rhombohedral Y$_6$WO$_{12}$ (R$\bar{3}$), O$_{i}$; r2SCAN with HSE06 band edges; unpaired electrons (charge +2): 0.00; unpaired electrons (charge +1): 1; unpaired electrons (charge 0): 0.00; unpaired electrons (charge -2): 0.00
rhombohedral BaMg$_3$(CO$_3$)$_4$ (R32), V$_{O}$, site 18f at 0.01 0.22 0.2; r2SCAN with HSE06 band edges (remark: further charges may be stable); unpaired electrons (charge +2): 0.00; unpaired electrons (charge 0): 0.00; unpaired electrons (charge -1): 1
BiAsO4 (P21/c), Si on As's site; r2SCAN with HSE06 band edges (remark: further charges may be stable); unpaired electrons (charge 0): 1; unpaired electrons (charge -1): 0.00
orthorhombic FeAs$_4$ (C222$_1$), S$_{As}$, site 8c at 0.22 0.48 0.7; r2SCAN with HSE06 band edges; unpaired electrons (charge +1): 0.00; unpaired electrons (charge 0): 1
CaGa2Se4 (I422), Ga on Se's site; r2SCAN+rVV10 with HSE06 band edges (remark: further charges may be stable); unpaired electrons (charge +3): 0.00; unpaired electrons (charge +2): 1; unpaired electrons (charge +1): 0.00; unpaired electrons (charge 0): 1; unpaired electrons (charge -1): 0.00
Zn4SeS3 (P-43m), Zn vacancy; r2SCAN with HSE06 band edges (remark: further charges may be stable); unpaired electrons (charge +2): 0.00; unpaired electrons (charge -1): 1; unpaired electrons (charge -2): 0.00
InAs, Sb$_{In}$; r2SCAN+rVV10 with HSE06 band edges (remark: further charges may be stable); unpaired electrons (charge +2): 0.00; unpaired electrons (charge +1): 1
Sr3O(CO4) (I4/mcm), Y on Sr's site, site 8h at 0.18 0.68 0; r2SCAN with HSE06 band edges; unpaired electrons (charge +1): 0.00; unpaired electrons (charge 0): 1; unpaired electrons (charge -1): 0.00